According to r2SCAN+rVV10, a cluster of 3 In atoms on W(110) precovered with 0.5 ML of O at threefold sites in a (2×1) pattern (lowest form found, unreacted with the surface) (remark: this method missed its lab check) has a cluster binding energy per atom vs. separated adatoms on the surface (positive = bound) of 0.10 eV, a reaction energy for cluster(N) → cluster(N−1) + isolated adatom, all adsorbed of 0.14 eV and an average energy per atom needed to remove all atoms of the cluster from the surface to vacuum as free atoms of 2.84 eV.
At the rev-vdW-DF2//r2SCAN+rVV10 level, the reaction O-H* + MgCp2 → O-Mg(C5H5)* + CpH (first ligand exchange) on hydroxylated α-Al2O3(0001) (5.1 terminal OH nm⁻², 5.1 bridging OH nm⁻²) (1.37 nm² cell) (remark: r2SCAN+rVV10 missed its lab check on barriers; other bonds change too; the path ends above the lowest product, and the step's own rise may be far lower) shows an overall activation energy (maximum energy increase from any state to any later state, including desorption) of 0.69 eV.
According to r2SCAN, the C-Li pair (C(O)–Li(i)) in monoclinic HfO2 (P21/c, monoclinic) (charge +1, on the O site with 4 Hf at 2.14 to 2.25 Å) has an O Bader charge (one atom, 2.8 Å from the defect center) of -1.37 e, a mean Bader charge on 2 O atoms at 3.0 Å from the defect centre of -1.33 e, a Hf Bader charge (one atom, 3.4 Å from the defect center) of 2.60 e, an O Bader charge (one atom, 3.5 Å from the defect center) of -1.35 e, a Hf Bader charge (one atom, 3.5 Å from the defect center) of 2.63 e and an O Bader charge (one atom, 3.6 Å from the defect center) of -1.34 e.
At the harmonic transition-state theory on r2SCAN+rVV10//rev-vdW-DF2 level, the reaction Al(CH3CH(CH2)CH3)I* → Al(CH3CH(CH2)CH3)* + I* on Al/Cu-terminated θ-CuAl2(101) (remark: the same calculation in rev-vdW-DF2 missed its lab check on barriers) shows a log10(k1/s⁻¹), forward step, T = 200 °C of 10.5, a log10(k1/s⁻¹), forward step, T = 300 °C of 10.8, a log10(k1/s⁻¹), forward step, T = 400 °C of 11.1 and a log10 of the reverse reaction rate per site in s⁻¹ at unit coverages and 300 °C of 8.6.